First-principles data

Crystal & Method & Result \\
\hline
Fm-3m Au(100) on Cmcm Sr3Sn2O7(100) & r2SCAN+rVV10 & shortest distance across 2.49 Å; interface dipole 2.34 eV \\
P63/mmc Zn(0001) on Fm-3m Rb2Se(111) & r2SCAN+rVV10 & shortest distance across 2.72 Å; interface dipole 2.78 eV \\
film of Pt(100) [Fm$\bar{3}$m] on As$_{2}$S$_{3}$(010) [P2$_{1}$/c] & r2SCAN+rVV10 & shortest distance across 2.22 Å; interface dipole 0.768 eV \\
film of Ta(110) [Im$\bar{3}$m] on BiAlO$_{3}$(11$\bar{2}$0) [R3c] & r2SCAN+rVV10 & shortest distance across 2.05 Å \\
film of NdGa$_{2}$(0001) [P6/mmm] on SiO$_{2}$(101) [I$\bar{4}$2d], fit 3 & r2SCAN+rVV10 & shortest distance across 2.19 Å \\
Fm-3m Pt(111) on Pna21 MgSiN2(100) & r2SCAN+rVV10 & shortest distance across 2.13 Å; interface dipole 1.54 eV \\
P63/mmc AuSn(0001) on C2/c YNbO4(010) & r2SCAN+rVV10 & shortest distance across 2.28 Å; interface dipole -0.0139 eV \\
film of Ni(111) [Fm$\bar{3}$m] on MgPSe$_{3}$(0001) [R$\bar{3}$] & r2SCAN+rVV10 & shortest distance across 2.20 Å; interface dipole -0.128 eV \\